First-principles data

r²SCAN+rVV10 with HSE06 band edges predicts that Pbam Ti9Se2(010) on P2/c LuTaO4(11-1) (remark: this method failed a lab check: a barrier's change between two metals on one substrate) has an electron barrier of 1.13 eV and a hole barrier of 4.58 eV. r²SCAN+rVV10 with HSE06 band edges predicts that Tl2O (0001) (R-3m) contacted by Ti (0001) (P63/mmc) (remark: this method failed a lab check: a barrier's change between two metals on one substrate) has an electron barrier of -0.234 eV and a hole barrier of 1.20 eV. r²SCAN+rVV10 with HSE06 band edges gives Ag(111) on Mg-ended KMgF3(001) (cubic perovskite structure) an electron barrier of 4.78 eV. r²SCAN with HSE06 band edges gives Ru2Si on top of BP (110) (remark: this method failed a lab check: a barrier's change between two contacts on one III–V crystal; this method failed a lab check: a barrier's change between two nitrides or other such compounds on Si or Ge) an electron barrier of 1.37 eV and a hole barrier of 0.579 eV. r²SCAN with HSE06 band edges predicts that Rh on InAlAs2(001) (remark: this method failed a lab check: a barrier's change between two contacts on one III–V crystal; this method failed a lab check: a barrier's change between two nitrides or other such compounds on Si or Ge) has an electron barrier of 0.818 eV and a hole barrier of 0.542 eV. r²SCAN+rVV10 with HSE06 band edges gives GaP (110) (F-43m) contacted by Ta3AlC2 (0001) (P63/mmc) (remark: this method failed a lab check: a barrier's change between two metals on one substrate) an electron barrier of 0.828 eV and a hole barrier of 1.38 eV. r²SCAN+rVV10 with HSE06 band edges gives R-3m PtCoO2(01-12) on Fm-3m ZrO2(111) (remark: this method failed a lab check: a barrier's change between two metals on one substrate) an electron barrier of 1.99 eV and a hole barrier of 3.00 eV. r²SCAN+rVV10 with HSE06 band edges gives Cu3VSe4 (100) (P-43m) contacted by NbIr3 (100) (Pm-3m) (remark: this method failed a lab check: a barrier's change between two metals on one substrate) an electron barrier of 0.539 eV and a hole barrier of 1.16 eV. r²SCAN+rVV10 with HSE06 band edges predicts that YSF (0001) (P63/mmc) contacted by Co2MnGe (111) (Fm-3m) (remark: this method failed a lab check: a barrier's change between two metals on one substrate) has an electron barrier of 0.749 eV and a hole barrier of 2.78 eV. r²SCAN+rVV10 with HSE06 band edges gives Ba2ZnO3 (001) (C2/c) contacted by Ir2P (100) (Fm-3m) (remark: this method failed a lab check: a barrier's change between two metals on one substrate) an electron barrier of 1.82 eV and a hole barrier of 2.65 eV. r²SCAN+rVV10 with HSE06 band edges gives Rb2Se (111) (Fm-3m) contacted by Al (100) (Fm-3m), lattice match 2 (remark: this method failed a lab check: a barrier's change between two metals on one substrate) an electron barrier of 2.21 eV and a hole barrier of 0.416 eV. r²SCAN+rVV10 with HSE06 band edges gives PrAlO3 (10-14) (R-3c) contacted by Nb3Te4 (10-10) (P63/m) (remark: this method failed a lab check: a barrier's change between two metals on one substrate; 4f levels left out) an electron barrier of 1.02 eV and a hole barrier of 4.42 eV. r²SCAN with HSE06 band edges predicts that Ti on top of AlGaSb2 (110) (remark: this method failed a lab check: a barrier's change between two contacts on one III–V crystal; this method failed a lab check: a barrier's change between two nitrides or other such compounds on Si or Ge) has an electron barrier of 0.369 eV and a hole barrier of 0.479 eV. r²SCAN+rVV10 with HSE06 band edges predicts that monolayer HfSe2 on Ta(111) (remark: this method failed a lab check: a barrier's change between two contacts, against spectra) has an electron barrier of 0.259 eV and a hole barrier of 0.877 eV. In experiments on Cu on ZnO, the Schottky barrier for electrons is 0.45 eV (300 K, vacuum cleaved, I-V). r²SCAN+rVV10 with HSE06 band edges gives the wurtzite-structured ZnO (10−10)/Cu (111) interface an electron barrier of 0.302 eV. r²SCAN+rVV10 with HSE06 band edges predicts that Pm-3m TiRu(110) on P63mc AlN(11-20) (remark: this method failed a lab check: a barrier's change between two metals on one substrate) has an electron barrier of 2.62 eV and a hole barrier of 3.03 eV. r²SCAN+rVV10 with HSE06 band edges gives the orthorhombic perovskite-structured CaTiO3 (001)/In (101) interface an electron barrier of 0.0296 eV. r²SCAN+rVV10 with HSE06 band edges predicts that Ca2GeO4 (100) (Pnma) contacted by C (0001) (P63/mmc) (remark: this method failed a lab check: a barrier's change between two metals on one substrate) has an electron barrier of 4.01 eV and a hole barrier of 1.45 eV. r²SCAN+rVV10 with HSE06 band edges predicts that Mg2PN3 (100) (Cmc21) contacted by Cu (111) (Fm-3m) (remark: this method failed a lab check: a barrier's change between two metals on one substrate) has an electron barrier of 3.36 eV and a hole barrier of 1.79 eV. r²SCAN+rVV10 with HSE06 band edges predicts that the Hf-terminated orthorhombic perovskite-structured SrHfO3 (010)/Sn (100) interface has an electron barrier of 2.30 eV. r²SCAN+rVV10 with HSE06 band edges gives the fluorite-structured BaF2 (111)/RuAl (110) interface an electron barrier of 2.75 eV. r²SCAN+rVV10 with HSE06 band edges gives P-6m2 WC(10-10) on R-3m CaCN2(01-12) (remark: this method failed a lab check: a barrier's change between two metals on one substrate) an electron barrier of 3.27 eV and a hole barrier of 1.58 eV. r²SCAN with HSE06 band edges gives ZrSi on top of SiGe (110) an electron barrier of 0.530 eV and a hole barrier of 0.505 eV. r²SCAN+rVV10 with HSE06 band edges gives GeTe (110) (Fm-3m) contacted by YPt2 (110) (Fd-3m) (remark: this method failed a lab check: a barrier's change between two metals on one substrate) an electron barrier of 0.333 eV and a hole barrier of -0.0519 eV. r²SCAN+rVV10 with HSE06 band edges predicts that P4/mmm CoPt(100) on Cmcm NaAlF4(010) (remark: this method failed a lab check: a barrier's change between two metals on one substrate) has an electron barrier of 2.31 eV and a hole barrier of 6.98 eV. r²SCAN+rVV10 with HSE06 band edges gives P6/mmm NbAu2(10-10) on Fm-3m CaO(100), fit 2 (remark: this method failed a lab check: a barrier's change between two metals on one substrate) an electron barrier of 1.24 eV and a hole barrier of 4.08 eV. r²SCAN+rVV10 with HSE06 band edges gives K2O (110) (Fm-3m) contacted by Pt2Si (112) (I4/mmm), lattice match 3 (remark: this method failed a lab check: a barrier's change between two metals on one substrate) an electron barrier of 0.986 eV and a hole barrier of 2.23 eV. r²SCAN+rVV10 with HSE06 band edges predicts that monolayer arsenene on ZrC(100) (remark: this method failed a lab check: a barrier's change between two contacts, against spectra) has an electron barrier of 0.606 eV and a hole barrier of 1.50 eV. r²SCAN+rVV10 with HSE06 band edges gives SrTiO3 (100) (Pm-3m) contacted by Ni3S2 (10-11) (R32) (remark: this method failed a lab check: a barrier's change between two metals on one substrate) an electron barrier of 0.720 eV and a hole barrier of 2.62 eV. r²SCAN+rVV10 with HSE06 band edges predicts that 1L HfSe2 contacted by TaC (100) (remark: this method failed a lab check: a barrier's change between two contacts, against spectra) has an electron barrier of 0.193 eV and a hole barrier of 0.943 eV. r²SCAN+rVV10 with HSE06 band edges predicts that 1L WSSe (S side down) contacted by Ti2CCl2 (remark: this method failed a lab check: a barrier's change between two contacts, against spectra) has an electron barrier of 0.733 eV and a hole barrier of 1.20 eV. r²SCAN+rVV10 with HSE06 band edges predicts that Ccce AuSn4(010) on Pn-3m SiC2N4(100) (remark: this method failed a lab check: a barrier's change between two metals on one substrate) has an electron barrier of 3.49 eV and a hole barrier of 2.07 eV.